pseudomorphic Si0.5Ge0.5 on Si(001), Ge atom (bonded to 3 Si at 2.42 to 2.49 Å; 2.0 Å from the defect's centre; 0.8 Å into the Si0.5Ge0.5 from the interface) at a Si vacancy (charge -1; spin moment 1 μB; 2.1 Å into the Si0.5Ge0.5 from the interface) in a stack; PBEsol ΔSCF on HSE06 geometries (remark: atoms' shifts narrowly missed their lab check; one small model of the interface); initial-state part of the Ge 2p shift (relative to the mean line inside the Si0.5Ge0.5 without the defect): -0.61 eV; final-state (screening) part of the Ge 2p shift (relative to the mean line inside the Si0.5Ge0.5 without the defect): -0.18 eV